We ran PBEsol on H diffusion along the Σ13 symmetric tilt grain boundary of bcc Mo with boundary plane (510) and tilt axis [001] (remark: the same calculation in r2SCAN missed its lab check) and found that its [001] diffusion activation energy, migration plus any defect formation is 0.40 eV, its [1-50] diffusion activation energy, migration plus any defect formation is 1.24 eV, its activation energy difference relative to bulk diffusion, along the easiest direction is 0.24 eV and its E_a,gb(min) − E_a,bulk + ΔE_seg is -0.82 eV. We ran r2SCAN on aluminum diffusion along the (10-13)[1-210] symmetric tilt grain boundary in hexagonal close-packed ruthenium (remark: this method missed its lab check) and found that its [1-210] diffusion activation energy, migration plus any defect formation is 3.02 eV, its [30-3-2] diffusion activation energy, migration plus any defect formation is 4.66 eV, its activation energy difference relative to bulk diffusion, along the easiest direction is -1.74 eV and its E_a,gb(min) − E_a,bulk + ΔE_seg is -2.25 eV.